Formula, Space group, System, Functional, Remark, Result
HfZrO4, P-1, "interstitial Mg, an ordered alloy", DFT-r2SCAN, a lower state may be missing, number of unpaired electrons (q = +2) 0.0; number of unpaired electrons (q = +1) 1; Mg local moment for q = +1 (PAW sphere) 0.01 Bohr magnetons
4H-SiC, #186, "Mg substituting for C, at the 2a Wyckoff position with 4 Si nearest neighbours, average distance 1.89 Å", DFT-r2SCAN, the spin is unsure, number of unpaired electrons (q = +4) 0.0; number of unpaired electrons (q = +3) 1; number of unpaired electrons (q = +2) 2; number of unpaired electrons (q = 0) 0.0; Mg local moment for q = +3 (PAW sphere) 0.05 Bohr magnetons; Mg local moment for q = +2 (PAW sphere) 0.10 Bohr magnetons
beta-Ga2O3, C2/m, interstitial Cr, DFT-r2SCAN, a lower state may be missing, number of unpaired electrons (q = +4) 2; number of unpaired electrons (q = +3) 3; number of unpaired electrons (q = +1) 5; number of unpaired electrons (q = 0) 4; Cr local moment for q = +4 (PAW sphere) 1.93 Bohr magnetons; Cr local moment for q = +3 (PAW sphere) 2.60 Bohr magnetons
normal spinel MgAl2O4, -, Co substituting for Mg, DFT-r2SCAN, -, number of unpaired electrons (q = +2) 5; number of unpaired electrons (q = +1) 4; number of unpaired electrons (q = 0) 3; number of unpaired electrons (q = -1) 2; Co local moment for q = +2 (PAW sphere) 3.20 Bohr magnetons; Co local moment for q = +1 (PAW sphere) 3.02 Bohr magnetons